First-principles data

C15 HfZn₂ was studied in DFT-PBEsol, where its compression modulus equals 130 GPa.
Within DFT-PBE, PdAg2Cu3Sn2 (Pm) is found to have a DOS within ~0.2 eV of EF of 0.314 states/eV per atom.
Within r²SCAN+D3(BJ), MgCd₂SnO₄ (Amm2, #38) (-1% [010] uniaxial strain) is found to have a V/N of 15 A^3/atom.
ZrVN₂ (P6̄m2, #187) was studied in PET-OMat-S (machine-learned potential), where its lowest optical phonon frequency at Γ (imaginary shown as negative) equals 180.9 cm^-1.